{"formula": "CsLaTiO4", "sg": "P21", "xc": "DFT-HSE06", "calculated E_gap [eV]": 5.41}
{"formula": "orthorhombic aluminum tungstate", "xc": "DFT-HSE06", "calculated E_gap [eV]": 6.20}
{"formula": "chalcopyrite cadmium silicon arsenide", "sg": "I4̄2d, tetragonal", "measured": "band gap = 1.55 eV (chalcopyrite, at Γ)", "xc": "DFT-HSE06", "calculated E_gap [eV]": 1.51}
{"formula": "SrCrSb", "sg": "P4/nmm, tetragonal", "xc": "DFT-r2SCAN", "calculated E_gap [eV]": 0.27}
{"formula": "LiLaB₂O₅", "sg": "C222₁, orthorhombic", "xc": "DFT-HSE06", "calculated E_gap [eV]": 6.88}
{"formula": "AlAcTeO₆", "sg": "P312, trigonal", "xc": "DFT-HSE06", "calculated E_gap [eV]": 5.32}
{"formula": "Ag₂VO₄", "sg": "C2/m, monoclinic", "xc": "DD-r²SCANH with spin-orbit coupling", "calculated E_gap [eV]": 0.86}
{"formula": "K₃VO₄ (tripotassium vanadate)", "sg": "I4̄3m, cubic", "xc": "DFT-HSE06", "calculated E_gap [eV]": 5.52}